compound & symmetry & case & theory & minimum optical phonon frequency ω_min at the Γ point (imaginary modes negative) [cm^-1] \\
\hline
PdAuIn2 & P4/mmm & pressure: 10 GPa & HSE12 & 73.72 \\
Ca2Cu4Te3Se & Cm & at 3 GPa & SevenNet-l3i5 (machine-learned potential) & 35.21 \\